Calculated properties

Compound & Case & Functional & Remark & Quadrupole coupling C_Q of ¹⁷O [MHz] & Field-gradient asymmetry η \\
\hline
InGaZnO$_{4}$ in a low-density amorphous state at 5.24 g/cm³ & O atom (bonded to 2 In and 1 Ga; 3.45 Å from the defect) at interstitial H (charge -1; as H on metal; nearest metals Zn at 1.8 Å, In at 1.9 Å, Zn at 2.7 Å, Ga at 2.7 Å and In at 2.8 Å) & DFT-r2SCAN & such values missed their lab check; a learned potential made the glass; usually not the lowest form at this charge; includes a lasting rearrangement of the glass & 5.48 & 0.36 \\